a-In–Ga–Zn–O with cation ratio In:Ga:Zn = 2:1:3, H atom (of a hydroxyl; nearest O at 0.974 and 2.09 Å; its O has Zn at 2.16 Å (which has 6 O), In at 2.19 Å (5 O), Zn at 2.28 Å (5 O)) at interstitial H (charge -1; as a hydroxyl; nearest metals Zn at 2.5 Å, Zn at 2.5 Å, Zn at 2.6 Å, In at 2.7 Å and In at 2.7 Å) by r2SCAN meta-GGA (remark: such values missed their lab check, which had only other elements; a learned potential made the glass; metals trap two of the electrons, and in HSE06 such forms are almost never as stable as charge +1; includes a lasting rearrangement of the glass) → C_Q (e²qQ/h) of ²H 0.270 MHz, asymmetry parameter η of the electric field gradient tensor 0.04
a-In–Ga–Zn–O with cation ratio In:Ga:Zn = 1:1:2, H atom (neighbours Zn at 1.69 Å (which has 3 O), Zn at 1.72 Å (3 O); nearest O at 2.66 and 2.77 Å) at interstitial H (charge -1; as H on metal; nearest metals Zn at 1.7 Å, Zn at 1.7 Å, Zn at 2.7 Å, In at 2.9 Å and Zn at 3.0 Å) by HSE06 on r2SCAN geometries (remark: such values missed their lab check, which had only other elements; a learned potential made the glass; usually not the lowest form at this charge) → C_Q (e²qQ/h) of ²H 0.048 MHz, asymmetry parameter η of the electric field gradient tensor 0.61